Simulation summary

Q: What does ωB97X-D3(BJ) give for gaseous Ni(CO)3(N2)⁻ (doublet, in loosely held pieces, anion of: tricarbonyl(dinitrogen)nickel)?
A: The q<sub>Hirshfeld</sub>(Ni) is -0.22 e and the Hirshfeld spin density on Ni is 0.13.

Q: What does ωB97X-D3(BJ) give for gaseous Ni(C2H4)(CO)2⁺ (doublet, cation of: dicarbonyl(ethylene)nickel)?
A: The q<sub>Hirshfeld</sub>(Ni) is 0.26 e, the net charge on the bound ethylene molecule from Hirshfeld population analysis is 0.31 e, the Hirshfeld fragment charge of each CO ligand is 0.21 e, the Hirshfeld spin density on Ni is 0.93, the Hirshfeld spin population on the ethylene ligand is 0.02 and the Hirshfeld α − β electron population per carbonyl ligand is 0.03.

Q: What does ωB97X-D3(BJ) give for gaseous Ni(dmamp) (name: (1-dimethylamino-2-methyl-2-propoxo)nickel)?
A: The q<sub>Hirshfeld</sub>(Ni) is 0.16 e, the Hirshfeld charge on the 1-dimethylamino-2-methyl-2-propoxo ligand is -0.16 e, the Hirshfeld spin density on Ni is 0.92 and the Hirshfeld spin population on the 1-dimethylamino-2-methyl-2-propoxo ligand is 0.08.

Q: What does ωB97X-D3(BJ) give for gaseous Ni(CO)3(CNMe) (name: tricarbonyl(methyl isocyanide)nickel)?
A: The q<sub>Hirshfeld</sub>(Ni) is -0.09 e, the Hirshfeld fragment charge of each CO ligand is -0.02 e and the Hirshfeld charge on the methyl isocyanide ligand is 0.16 e.

Q: What does ωB97X-D3(BJ) give for gaseous NiCl2(NMe3) (name: dichloro(trimethylamine)nickel)?
A: The q<sub>Hirshfeld</sub>(Ni) is 0.33 e, the Hirshfeld partial charge on each chlorine atom is -0.31 e, the Hirshfeld charge on the trimethylamine ligand is 0.29 e, the Hirshfeld spin density on Ni is 1.67, the Hirshfeld atomic spin population of each Cl is 0.12 and the Hirshfeld spin population on the trimethylamine ligand is 0.1.

Task: estimate the ωB97X-D3(BJ) result for gaseous Ni(MeCp)H⁻ (doublet, anion of: hydrido(methylcyclopentadienyl)nickel).
Answer: q<sub>Hirshfeld</sub>(Ni) -0.16 e, sum of Hirshfeld atomic charges over the MeCp ligand -0.59 e, Hirshfeld charge of the lone H atom attached to the central Ni atom -0.25 e, Hirshfeld spin density on Ni 0.96, Hirshfeld spin on the C₅H₄Me ligand 0.04 and unpaired spin population on the terminal H of the central Ni from Hirshfeld analysis 0.00

Task: estimate the ωB97X-D3(BJ) result for gaseous NiCl2(SMe2)⁻ (doublet, anion of: dichloro(dimethyl sulfide)nickel).
Answer: q<sub>Hirshfeld</sub>(Ni) -0.09 e, Hirshfeld partial charge on each chlorine atom -0.48 e, Hirshfeld charge on the dimethyl sulfide ligand 0.06 e, Hirshfeld spin density on Ni 0.92, Hirshfeld atomic spin population of each Cl 0.02 and Hirshfeld spin population on the dimethyl sulfide ligand 0.03

Q: What does ωB97X-D3(BJ) give for gaseous NiCl2⁻ (doublet, anion of: nickel dichloride)?
A: The q<sub>Hirshfeld</sub>(Ni) is -0.08 e, the Hirshfeld partial charge on each chlorine atom is -0.46 e, the Hirshfeld spin density on Ni is 0.94 and the Hirshfeld atomic spin population of each Cl is 0.03.